When the removal of one surface atom as H2O(g) on initially clean wurtzite ZnO(10-10) surface after adsorption of 6.0 H atoms per nm² (in-plane supercell area: 1.34 nm2) is calculated with r2SCAN+rVV10 (remark: not checked against measurements; an upper bound), the E_removal (easiest site found, any ligands from the surface) is 1.51 eV.
When gaseous Ge(OH)(OiPr)⁻ (doublet, anion of: hydroxo(isopropoxo)germanium) is calculated with ωB97X-D3(BJ), the Hirshfeld partial charge on germanium is -0.23 e, the net Hirshfeld charge of the hydroxide ligand is -0.33 e, the Hirshfeld charge of the isopropoxy group is -0.44 e, the net Hirshfeld spin population at the Ge site is 0.82, the OH ligand Hirshfeld spin population is 0.07 and the Hirshfeld spin population on the isopropoxide ligand is 0.11.
We ran RPBE//rev-vdW-DF2 on the reaction Ti(NH2)CpCl2* → Ti(NH2)CpCl* + Cl* on N/Ti-terminated TiN(100) (remark: this method puts whole depositions too far uphill) and found that its ΔE_rxn (species adsorbed separately) is -0.43 eV.
When Fe substituting for Ti at the I2 intrinsic stacking fault on (0001) in titanium (Ti) in P63/mmc is calculated with r²SCAN (remark: this method probably overstates the magnetism), the m_Fe at the fault-plane nearest site is 2.81 Bohr magnetons and the μ(Fe) far from the fault is 2.90 Bohr magnetons.